Simulation summary

an O vacancy in amorphous In-Ga-Zn oxide (In:Ga:Zn = 1:1:2) (Fermi level at the conduction band minimum, against ½O2) was studied in HSE06 (relaxed in HSE06) (remark: a learned potential made the glass; not checked against measurements; some of its traps are shallow in r2SCAN, and may ionise in a larger cell), where its standard deviation over sites of the formation energy (charge 0) equals 0.41 eV.
an O vacancy occupied by two H in amorphous In-Ga-Zn oxide with In:Ga:Zn = 1:1:4 (EF at the CBM, chemical potentials referenced to ½O2 and ½H2) was studied in HSE06 (remark: a learned potential made the glass; not checked against measurements), where its standard deviation over sites of the formation energy (charge +2) equals 0.33 eV and its standard deviation over sites of the formation energy (charge 0) equals 0.42 eV.
Within r2SCAN, interstitial H in amorphous In-Zn-O with an In/Zn atomic ratio of 2/1 (EF = E_CBM, μ = ½E(H2)) (remark: a learned potential made the glass; not checked against measurements) is found to have a standard deviation over sites of the formation energy (charge +1) of 0.20 eV.
Within HISS, oxygen vacancy, low-density amorphous InGaZnO4, 4.75 g/cc (EF = E_CBM, μ = ½E(O2)) (remark: a learned potential made the glass; not checked against measurements) is found to have a standard deviation over sites of the formation energy (charge +2) of 0.71 eV and a standard deviation over sites of the formation energy (charge 0) of 0.57 eV.
interstitial Cl in amorphous In-Zn-O with an In/Zn atomic ratio of 1/5 (EF = E_CBM, μ = ½E(Cl2)) was studied in r2SCAN (remark: a learned potential made the glass; not checked against measurements), where its standard deviation over sites of the formation energy (charge -1) equals 0.35 eV.
Within r2SCAN, one F atom replacing one O atom in amorphous In-Ga oxide (In:Ga atomic ratio 2:1) (EF at the CBM, chemical potentials referenced to ½F2 and ½O2) (remark: a learned potential made the glass; not checked against measurements) is found to have a standard deviation over sites of the formation energy (charge +1) of 0.38 eV.
Within HISS, oxygen vacancy in 2:1:2 amorphous In-Ga-Zn oxide (In:Ga:Zn cation ratio) (EF = E_CBM, μ = ½E(O2)) (remark: a learned potential made the glass; not checked against measurements; some of its traps are shallow in r2SCAN, and may ionise in a larger cell) is found to have a standard deviation over sites of the formation energy (charge 0) of 0.41 eV.